Simulation summary

According to optB86b-vdW on r²SCAN geometries, interstitial Ge in Ti3SiC2 [P63/mmc] (remark: not checked against measurements; it pushes an atom of Si off its site) has a solution energy (against bulk Ge) of 1.10 eV.